First-principles data

[PET-OMat-S (machine-learned potential)] MgCd3STe3 (R3m): bulk modulus B = 37 GPa
[DFT-PBEsol] Y3Si4 (yttrium silicide) (Cmcm): bulk modulus B = 84 GPa
[SevenNet-l3i5+D3(BJ) (machine-learned potential)] Y4Hf2ZrO12 (yttrium hafnium zirconium oxide) (P1): bulk modulus B = 164 GPa
[DFT-PBEsol] LaNi4Ge2 (I4/mcm): bulk modulus B = 152 GPa
[rev-vdW-DF2] S (sulfur) (C2/c): bulk modulus B = 14 GPa [measured: S (orthorhombic, Fddd): bulk modulus 7.7 GPa]
[DFT-PBEsol] Y-Sc compound Y2Sc3 (I4/mmm): bulk modulus B = 48 GPa
[MACE-MPA-0 (machine-learned potential)] Zr3Ti4N7 (zirconium titanium nitride) (R-3m): bulk modulus B = 257 GPa
[DFT-PBEsol] Pd-Ni-Ga compound Pd3NiGa4 (R3): bulk modulus B = 158 GPa